* cubic SrTiO3 [Pm-3m], Ca substituting for Sr, 1 in 8: DFT-r2SCAN (remark: doubtful: the cell's symmetry or starting geometry may have kept it from a lower structure) substitutional energy 0.38 eV
* ordered In₀.₂Ga₀.₈Sb [No. 8]: DFT-PBEsol unit-cell edge length a 7.589 Å, lattice parameter b 4.382 Å, unit-cell edge length c 18.09 Å
* Bi₃SbSe₂Te₄ [No. 8], Si substituting for Bi (site 3 of 3), 1 in 9: DFT (LDA) (remark: doubtful) net magnetic moment of the simulation cell (spin only) 0.322 μ_B, highest spin moment of any atom 0.067 μ_B
* ordered Zr₂In₀.₅Ga₀.₅ [No. 187]: DFT-PBEsol mean density of states in a window of roughly ±0.4 eV centred on E_F 0.954 states/eV per atom
* orthorhombic PtSi [Pnma], As substituting for Si, 1 in 16: DFT (LDA) (remark: doubtful: it includes the strain energy of another functional's geometry) substitutional energy 1.28 eV
* Hf₂ZrS₆, neutral Zr vacancy defect in a sheet, 36-atom cell: DFT-PBE VBM depth below vacuum 6.36 eV
* MnFeNi [P3m1], (11-20) surface, 4.9 Å film: DFT-PBEsol (remark: doubtful) average nearest-neighbour interatomic distance 2.282 Å, slab thickness between the outermost nuclei 3.491 Å, shortest interatomic contact 2.249 Å
* SiGe [R-3m], (10-10) surface, 6.9 Å film, hydrogen-capped: DFT-PBE VBM depth below vacuum 4.86 eV
* PtPdSi [I-4m2], (100) surface, 12.1 Å film: DFT (LDA) workfunction 5.27 eV
* B1 KF: DFT-PBEsol unit-cell edge length a 5.300 Å, density 2.592 g/cm³, average nearest-neighbour interatomic distance 2.650 Å, shortest interatomic contact 2.650 Å; vs measured: a = 5.33 Å (sodium chloride structure, 298 K), density = 2.48 g/cm³ (NaCl type, 293 K)
* InGaAlSb₃ [No. 156], Mg substituting for Al, 1 in 4: DFT-PBEsol unit-cell edge length a 4.432 Å, unit-cell edge length c 10.95 Å, average nearest-neighbor distance at the 4-coordinate dopant site 2.751 Å, ΔV/V (per-atom volumes) 0.683 %
* fcc Al, (111) surface, 13.8 Å film: DFT-r2SCAN surface formation energy 0.94 J/m^2; vs measured: Al (Fm-3m): mean surface energy = 0.98 J/m²
* Si₂CGe [No. 160], neutral Ge vacancy defect, 28-atom cell: DFT (LDA) average displacement of first-nearest-neighbor atoms away from the defect site -0.353 Å, displacement d_max of the most displaced host atom 0.509 Å
* CuTe [No. 225], (110) surface, 5.7 Å film: DFT-PBEsol workfunction 4.72 eV
* Mg₂ZnO₃ [No. 164]: TPSS computed widest DOS gap near the Fermi level E_F 2.478 eV, computed HOMO-LUMO energy gap ΔE_HL 2.478 eV
* SnSb₂Te₄ [No. 166], two-dimensional (2D) nanosheet, 1 layer: rev-vdW-DF2 VBM depth below vacuum 5.10 eV
* ordered Al₀.₇₅In₀.₂₅Te₀.₂₅Se₀.₃₇₅S₀.₃₇₅ [No. 156]: MACE-MPA-0+D3(BJ) (machine-learned potential) formation enthalpy -0.54 eV atom⁻¹
* HgZnS2 [P63mc], (10-10) surface, 6.8 Å film: DFT-PBEsol surface formation energy 0.33 J/m^2
* BaCa₂NSb [No. 123], O substituting for N, 25% O: SCAN computed HOMO-LUMO energy gap ΔE_HL 0.000 eV
* ordered Sn₀.₂₅Ge₀.₆₂₅Si₀.₁₂₅ [No. 156], Sb substituting for Sn (next to 3 Ge and 1 Si), 1 in 8: DFT-r2SCAN (remark: doubtful: it includes the strain energy of another functional's geometry) substitutional energy 0.49 eV
* wurtzite-derived MgGeN₂, (100) surface, 11.0 Å film: DFT-PBEsol surface formation energy 1.75 J/m^2
* face-centered cubic Rh, (111) surface, 6.6 Å film: DFT-r2SCAN mean density of states in a window of roughly ±0.2 eV centred on E_F 1.597 states/eV per atom
* Cd₂YBiO₄Br₂ [No. 6]: MACE-MPA-0 (machine-learned potential) incompressibility 39 GPa
* WSSe [P3m1], sheet, 4 layers: HSE03 (remark: doubtful) conduction band minimum below the vacuum level 3.28 eV